[PBEsol ΔSCF on r2SCAN+rVV10 geometries] bare monoclinic HfO2(-111), O atom (in C3H7O; bonded to C, and to Hf of the surface) of the adsorbed product of the step Ti(OiPr)4 → Ti(OiPr)3* + OiPr*, coverage 0.76 per nm² (remark: not checked against measurements; the product may have lower forms): oxygen 1s core-level binding-energy shift relative to O bonded to C and Ti in gaseous Ti(OiPr)4 = -0.90 eV
[r2SCAN molecular dynamics] (2×1)-reconstructed Si0.5Ge0.5(100) surface with every dimer atom capped by a single Cl, one impact of a neutral 25 eV Ne atom, 0° incidence (along the normal), aimed 0.1 Å from the top Si atom, passing an Cl 1.9 Å above the top at 0.64 Å and an Si at the top at 0.10 Å, slab temperature 0 K (remark: not checked against measurements; one trajectory, not a mean): number of slab bonds broken and not re-formed between the remaining atoms after relaxation = 3, number of bonds created between the surviving slab atoms after relaxation = 2
[HSE06] interstitial O in amorphous InGaZnO4 (cooling rate of 3 × 10¹² K/s), at a site where it rests at charge 0 as a peroxide ion, with O bonded to Ga at 2.01 Å, In at 2.19 Å, In at 2.30 Å, and O bonded to Zn at 1.96 Å, In at 2.42 Å (remark: a learned potential made the glass; not checked against measurements, and a related check on crystals missed; the RPA puts such levels lower in energy; one site in one model): charge-state transition level (0/2-) under the CBM = 0.89 eV
[HSE06 on r2SCAN geometries] amorphous Ga-Zn oxide (Ga:Zn = 2:1), O atom (bonded to 2 Ga and 1 Zn; 3.44 Å from the defect) at interstitial H (charge -1; as H on metal; nearest metals Ga at 1.6 Å, Ga at 2.7 Å, Zn at 2.8 Å, Zn at 3.0 Å and Ga at 3.0 Å) (remark: such values missed their lab check; a learned potential made the glass; usually not the lowest form at this charge; includes a lasting rearrangement of the glass): ¹⁷O NMR quadrupolar coupling parameter C_Q = 5.79 MHz
[ωB97M-V//r2SCAN+rVV10] Zr(NEtMe)4 adsorbed on hydroxylated β-Ga2O3(010), with 5.8 terminal OH and 5.8 bridging OH per nm², coverage 0.49 per nm², intact (remark: not checked against measurements; at best metastable, as a reacted form is lower in r2SCAN+rVV10): adsorption energy E_ads (negative = exothermic) = -1.66 eV
[HSE06] h-BN [P63/mmc], B on N's site next to B on N's site, at the measured lattice, charge -1, spin 1/2, about Cs symmetry, nucleus: B with 3 N at 1.45 to 1.47 Å, 3.1 Å from the atom with the most spin, mean of 2 alike (remark: in a test radical the isotropic part was over 25% off the all-electron value): a_iso(¹¹B) = 0.63 MHz, A_dip(¹¹B) (A∥ = A_iso + 2A_dip) = 0.83 MHz
[r²SCAN] hexagonal Ti2AlC [P63/mmc, No. 194], MAX phase, (0001)[1-100] shear, other stresses relaxed: Cauchy shear stress at 1.4% shear strain = 1.67 GPa, Cauchy shear stress at 3.5% shear strain = 4.08 GPa, Cauchy shear stress at 7% shear strain = 7.58 GPa, Cauchy shear stress at 8.8% shear strain = 8.86 GPa, Cauchy shear stress at 10.5% shear strain = 9.72 GPa, Cauchy shear stress at 11.5% shear strain = 9.87 GPa
[LC-ωPBE-D3(BJ)/SMD//B3LYP-D4] aqueous cleavage of the Si-C bond of Si(OH)3-CH2F (a cluster model of a low-k film, as made or after a plasma) by water, associative mechanism, in pure water, 3 extra water molecules treated explicitly (remark: this method missed its lab check): ΔGRC relative to isolated reactants (T = 25 °C) = 10.7 kJ/mol, relative Gibbs energy of the intermediate adduct (25 °C, separated reactants taken as zero) = 86.6 kJ/mol, ΔG(25 °C) for separated reactants → TS2 (2 H transfers accompanying Si–C cleavage) = 188.8 kJ/mol, ΔG of the product complex vs. separated reactants (25 °C) = -90.5 kJ/mol
[ωB97M-V//ωB97X-D3(BJ)] gaseous NiMe2(tmeda), name: dimethyl(tetramethylethylenediamine)nickel: spin multiplicity of the ground state = 1
[r2SCAN molecular dynamics] restructured bare β-Si3N4(0001) surface, recoil ejection of Si from the surface, Si knocked outward at 0° to the surface normal, starting 0.61 Å below the highest atom, 4 Si-N bonds to the substrate, 1.50 nm² supercell at 0 K (remark: not checked against measurements): estimated residual outward kinetic energy of Si after escape, for a recoil energy of 19.68 eV = 0.70 eV, estimated residual outward kinetic energy of Si after escape, for a recoil energy of 20.55 eV = 2.83 eV
[LC-ωPBE-D3(BJ)/SMD//B3LYP-D4] Si–Si bond oxidation in SiH2(OH)-SiF3 (Si cluster model) by aqueous HO2⁻, reactants plus 3 explicit H2O, etchant conc. 1 M, multistep oxidative route (remark: this method missed its lab check; the change with temperature is unreliable; counts from a minimum that may not be reached): common logarithm of the transition-state theory (TST) rate per bond per second in 1 molar etchant at 80 °C = 3.4
[HISS] V_O defect in the interface region of a-HfO2 on a-In3GaZn2O8, 2.0 Å into the amorphous In3GaZn2O8 from interface 2, total charge 0, reaction: the O vacancy + H2 → 2 H on its cations (remark: one path at one site in one model; only one step of a longer route, starting from an intermediate; not checked against measurements): forward reaction barrier = 0.57 eV, activation energy of the reverse reaction = 0.95 eV, reaction energy (negative = exothermic) = -0.38 eV
[HISS] V_O–2H complex near the a-Al2O3/β-Ga2O3(-201) interface, depth 3.3 Å in β-Ga2O3 (from interface 1) (remark: one site in one model; one charge is only metastable; includes a wider rearrangement of the stack; its depth differs with its charge; the same calculation in HSE06 missed its lab check): (+2/+1) charge transition level above the VBM of β-Ga2O3 = 6.29 eV
[r2SCAN+rVV10] single Bi adatom at a close-packed step on the Rh(100) surface (remark: this method missed its lab check on metal adatoms; the program warned about an electronic state; the slab's magnetism may be an artefact): Ead at the lower side of the step edge (isolated-atom reference, negative = stable) = -5.285 eV
[transition-state theory on r2SCAN+rVV10] amorphous SrTiO3, reaction Sr-O + H2 → Sr-H + H-O of one molecule with one Sr-O bond, at one 2.48 Å bond picked as typical, with the attacked Sr bonded to 6 O, and the leaving O to 1 Ti and 3 Sr at angles of 99°, 110° and 149° to the bond (remark: not checked against measurements; a learned potential made the glass; other bonds change too; reducing the cations instead may be far more favourable; the attacked bond doesn't fully break; no tunnelling or back reaction): log10 prefactor (s⁻¹, incl. ZPE term, 25 °C) = 12.6, log10 prefactor (s⁻¹, incl. ZPE term, 400 °C) = 12.7, log10 prefactor (s⁻¹, incl. ZPE term, 900 °C) = 12.7
[ωB97M-V/SMD//B3LYP-D4] the third transition state in the aqueous oxidation of the Ge-Ge bond of Ge(OH)2-Ge on an edge of a ten-atom cage cut from germanium and capped with H, as on a (100) face (a cluster model of germanium) by peracetic acid, 3 further explicit waters, etchant at 1 mol/L, multistep oxidation; at this point: 2 Ge-O bonds form, Ge-Ge breaks and O-O breaks (remark: probably too high, as this functional overestimates saddles with a long O-O bond): Wiberg bond index of the Ge–Ge bond to the leaving group = 0.69, intrinsic atomic orbital (IAO) charge on the Ge center = 0.97 e, IAO-derived partial atomic charge on the Ge being displaced = 0.09 e, Ge-O Wiberg bond order (forming bond) = 0.06